tetragonal InY3O (P4/nmm) by r2SCAN => heat of formation -1.53 eV per atom
tetragonal In2Rh2La (P4/nmm) by r2SCAN => plasma frequency 3.64 eV, Fermi-surface rms average of vF 4.73 ×10⁵ m/s, ρλ 18.4 ×10⁻¹⁶ Ω m², smallest principal plasma frequency 2.80 eV, max. plasma freq. 3.99 eV, ρ × λ (best axis) 15.2 ×10⁻¹⁶ Ω m²